PET-OMat-S (machine-learned potential) predicts that neutral antisite Pt on the Te sublattice in rhombohedral PtTe (R-3m) (28-atom cell, Te-rich) has a defect formation enthalpy ΔHf of 2.91 eV.